Calculated properties

GaN, N$_{\mathrm{Ga}}$, charge +3, Cs symmetry, local vibrational mode: the 2nd highest of 6; r2SCAN; ν$_{harm}$(¹⁵N) − ν$_{harm}$(¹⁴N) for isotopic substitution of the defect N: -20.9 1/cm; harmonic isotopic shift on substituting ¹⁵N for ¹⁴N at a site 1.31 Å from the defect's N: -5.1 1/cm